Simulation summary

Formula & Symmetry & Method & Result \\
\hline
C16H14Br2CuN2O4 & C2/c & r2SCAN+rVV10 & hole effective mass along b 1.1 m_0; hole mass 2° off [101] 39 m_0 \\
MnAl2I2Br6 & C2/m & r2SCAN+U+rVV10 & hole effective mass along b 3.4 m_0; hole effective mass m_h* at 15° from [100] 7.9 m_0; hole effective mass at 15 degrees from the direction perpendicular to the ab plane 28 m_0 \\